gaseous Bi(NH2)3, name: triamidobismuth / ωB97M-V//ωB97X-D3(BJ) (remark: the ion is at best metastable) / Bi 6p character of the added electron's orbital in the geometry-optimised anion 67 % / N 2p character of the added electron's orbital in the geometry-optimised anion 28 % / root-mean-square (RMS) radius of the orbital occupied by the extra electron in the geometry-optimized anion 2.3 Å
PtAl2 (space group Fm-3m), stoichiometric crystal / r2SCAN + transition-state theory with r2SCAN vibrations (remark: this method missed its lab check on diffusion in compounds; a lower path may exist) / diffusion activation energy Q of Pt for net transport, not tracer diffusion, at 300 °C 3.08 eV / log10 D_Pt (cm²/s) at 100 °C, net transport, not tracer -43.2 / log10 D_Pt (cm²/s) at 300 °C, net transport, not tracer -28.7 / log10 D_Pt (cm²/s) at 400 °C, net transport, not tracer -24.7 / pre-exponential factor of the net-transport (not tracer) diffusion coefficient of Pt 0.02 cm²/s / activation volume for net-transport (non-tracer) diffusion of Pt -0.23 atomic volumes
sp²-bonded amorphous BN, one N2 molecule, at one cell's bottleneck, in a ring of 8 B and 8 N atoms, centred 2.1 Å from the nearest atom of the undisturbed glass, closest contact N to B 1.97 Å / PBE0-D3(BJ) on r2SCAN+rVV10 geometries (remark: not checked against measurements; the glass is a bond-switching model; for the intact gas, which may also react with the glass) / permeation barrier (highest point on the lowest-barrier path through the glass, relative to the free gas) 1.67 eV / diffusion barrier (highest point on the lowest-barrier path through the glass, relative to the lowest-energy site) 1.56 eV
(101) surface of α-cristobalite SiO₂ with a single-silanol density of 4.9 nm⁻², S atom (in CH3O3S; bonded to 3 O and C) of the adsorbed product of the step OH* + MeSO3H → O3SMe* + H2O, at a coverage of 0.61/nm² / PBEsol ΔSCF on r2SCAN+rVV10 geometries (remark: its lab check passed, but had no case like this; the product may have lower forms) / sulfur 2p3/2 ionisation energy referred to the adsorbate-free surface's vacuum level after calibration against a single measured line 174.46 eV
AlMe2Cl adsorbed on a free monolayer of WS2, intact molecule, surface coverage 0.72 nm^-2 / r2SCAN+rVV10 (remark: not checked against measurements; counts from the monomer, though the vapour can be largely dimers) / adsorption energy (negative if bound) -0.55 eV
a-InGaZnO₄ (cooling rate 3 K/ps), O atom (bonded to 3 Ga; 2.69 Å from the defect) at an O vacancy holding one H (charge -1; as H on metal; the missing O was bonded to 2 Ga and 2 Zn; nearest metals Zn at 1.3 Å, Zn at 1.6 Å, Ga at 2.3 Å, In at 2.8 Å and Ga at 3.2 Å) / LAK on r2SCAN geometries (remark: such values missed their lab check; a learned potential made the glass; it may ionize in a larger cell; metals trap two of the electrons, and in HSE06 such forms are almost never as stable as charge +1) / ¹⁷O C_Q 5.48 MHz
rock-salt MgO with 1 Be for Mg in 16 formula units, (111) film clamped to the lattice of TiN, space group Cm, pseudocubic axes a ≤ b ≤ c, single domain at 0 K and fixed strain / DFT-PBEsol (remark: the same calculation in r2SCAN+rVV10 missed its lab check; r2SCAN+rVV10 misses the rise in permittivity seen in real (Be,Mg)O films) / orientationally averaged static dielectric constant 10.5 / out-of-plane static dielectric constant 10.4 / static dielectric constant along a 10.5 / static permittivity εb 10.5 / static εr along c 10.5
hydroxylated monoclinic HfO₂(1̄11) slab carrying 2.3 bridging and 2.3 terminal OH groups per square nanometer, band of the Hf-O stretch of O bonded to C and Hf (mixed with the antisymmetric Hf-O stretch of O bonded to C and two Hf; one mode per cell) at the reacting site after the step O-H* + Hf(OMe)4 → O-Hf(OMe)3* + MeOH, lateral cell size 1.3 nm² / DFT-PBEsol (remark: such values missed their lab check in r2SCAN+rVV10; the product may have lower forms) / harmonic vibrational frequency 476 cm-1
SiH3 adsorbed on Ru/Si-terminated CsCl-type RuSi(110) / r2SCAN+rVV10//rev-vdW-DF2 (remark: the same calculation in rev-vdW-DF2 missed its lab check) / formation energy relative to SiH₄(g) and H₂(g) -1.46 eV
initially bare Cu(110), after adsorbing 8.4 O per nm², 0.72 nm² cell / r2SCAN+rVV10 (remark: a rebuilt layer, which a real surface needn't reach) / mean Bader charge before modification of surface Cu bonded to 1 O of the added atoms -0.01 e / Q_Bader (mean, after modification) of surface Cu bonded to 1 added O 0.19 e / avg. Cu-Cu back bond length, surface before modification, intact bonds, surface Cu with 1 added O 2.512 Å / dbb(Cu–Cu), mean over intact back bonds, after modification, surface Cu bonded to 1 added O 2.543 Å
epsilon-InAu₃, cell chosen so that a < b / DFT-r2SCAN (remark: not checked against measurements) / combined area of the spin-up and spin-down Fermi surfaces 32.5 Å⁻² / average carrier speed at the Fermi level 13.4 ×10⁵ m/s / electronic density of states at the Fermi energy, N(EF) 0.288 states/(eV atom)
bixbyite In₂O₃ (space group Ia3̄, No. 206), vacancy-assisted diffusion of substitutional Zn on In sites, path: the lowest for long-range travel, charge -4 / DFT-r2SCAN (remark: the pair may not be bound; a rival form or path lies close; not checked against measurements) / migration volume ΔVm = ∂Em/∂P 3.1 Å3 / lowest slope of migration energy vs. tensile biaxial strain in the (001) plane among hop orientations -112 meV/% / dE_m/dε for in-plane biaxial strain, (001) plane (ε > 0 in tension, max. over orientations) 107 meV/% / (∂Em/∂ε)_min over orientations, uniaxial stress along [110], tension positive -78 meV/% / upper limit over orientations of the slope of hopping barrier versus tensile strain, uniaxial loading along [110] 81 meV/%